Calculated properties

Calculations on plasma-free, thermal ALD of MnP-type RhSi on its own Si-terminated (011) face (indexed with b < a < c), dosing Rh(CO)2Cp before Si2H6 (doses: 10 Pa for 2 s then 100 Pa for 10 s, with 5 s purges) with a mean-field microkinetic model on RPBE//rev-vdW-DF2 (worse than guessing on published processes) (remark: this model missed its lab check; the model has no sink for the precursor's carbon, so any that stays limits growth; no growth of RhSi, with solid C favoured; that may be false, as this functional puts deposition too far uphill) yield a net GPC (Rh, 300 °C) of 0.00 atoms/nm² and a net GPC (Si, 300 °C) of 0.00 atoms/nm².
Calculations on AB-type thermal ALD of Rh on Rh(100) (A = [RhCl(CO)2]2, B = NH3) (doses: 10 Pa for 2 s then 100 Pa for 10 s, with 5 s purges) with a mean-field microkinetic model on rev-vdW-DF2 (worse than guessing on published processes) (remark: this model missed its lab check; depends on steps whose barriers are unknown; the model has no sink for the precursor's carbon, so any that stays limits growth; saturation is unsure, as dense layers rebuild the surface; self-limited growth) yield a net GPC (Rh, 200 °C) of 1.7 atoms/nm².